First-principles data

Calculations on Mg15Mn (P-6m2) with PBEsol yield a mean density of states in a window of roughly ±0.4 eV centred on E_F of 0.450 states/eV per atom, a spin polarization P close to the Fermi level of -22.27 % and a maximum site-projected spin moment of 3.896 Bohr magnetons.

With optB88-vdW, we obtain for substitutional strontium on the tantalum site (site 1 of 2) in 6R-Se2Ta (1-in-8 replacement) (remark: doubtful: it includes the strain energy of another functional's geometry) a substitution energy E_sub of 0.48 eV.